* clean (110) surface of tungsten, Se atom (bonded to 4 W of the surface) of reacted H2Se (split into Se (on W) and 2 × H (on W)), coverage = 0.88/nm2: r2SCAN on r2SCAN+rVV10 geometries (remark: other products may be lower) Bader charge of Se (ground state) -0.73 e, Bader charge of Se (with the core hole, counting its charge) -0.55 e, adsorbate's gain of Bader electrons with the core hole (which overstates the charge transfer) 0.82
* cubic InP (space group No. 216), Se_P-Cd_In pair, charge 0, atom: Se with 3 In at 2.68 Å and 1 Cd at 2.77 Å, part of the defect: DFT (r2SCAN) Bader charge of Se (ground state) -0.77 e